Cd4 F12 K1 Na3 (Im$\bar{3}$) by DFT (r2SCAN) -> shortest Cd–F bond length 2.22 Å, shortest Na–F bond length 2.24 Å, shortest K–F bond length 2.97 Å